Computed values

Task: estimate the r2SCAN+rVV10 result for a short-circuited Mo(110)/Hf0.5Zr0.5O2(001)/Mo(110) capacitor with a polar Pca2_1 film (8 cation planes thick, ordered alloy, bcc Mo strained to fit the film, single domain, polarization counted from cubic fluorite, with In in place of all the outermost cations and 1/2 O removed for each outermost cation at its top interface, polarized toward the top interface, at the interface that the polarization points away from) (remark: not checked against measurements; an interface reacted).
Answer: areal density of Zr(film)–Mo(electrode) contacts 13.9 per nm², minimum d(Zr–Mo) across the interface (film Zr, electrode Mo) 2.95 Å and avg. contact length, film Zr to electrode Mo 3.43 Å